{"compound": "Sc8PdZn2", "space_group": "C2/m, no. 12", "method": "r2SCAN meta-GGA", "V/N [Å³/atom]": 21}
{"compound": "LaCu3Se3", "space_group": "R-3", "method": "r2SCAN meta-GGA", "DOS-weighted average of E − E_VBM over occupied Se 4p states [eV]": -3.70}
{"compound": "C14H11N3O2S", "space_group": "P-1, no. 2", "method": "r²SCAN+rVV10", "per-atom electron population of the occupied N(2p) states": 3.0, "DOS-weighted average of E − E_VBM over occupied N 2p states [eV]": -5.12, "per-atom electron population of the occupied S(3p) states": 4.3, "DOS-weighted average of E − E_VBM over occupied S 3p states [eV]": -1.94}
{"compound": "Ca3Mn2Cu2Sb4", "space_group": "P-3m1, no. 164", "method": "r2SCAN meta-GGA", "V_zz(Mn) [×10²¹ V/m²]": -0.90, "asymmetry parameter of the electric field gradient at Mn": 0.00, "absolute value of the nuclear quadrupole coupling constant of manganese [MHz]": 7.15, "highest ν_NQR(Mn) [MHz]": 2.15, "V_zz(Cu) [×10²¹ V/m²]": 6.71, "asymmetry parameter of the electric field gradient at Cu": 0.00}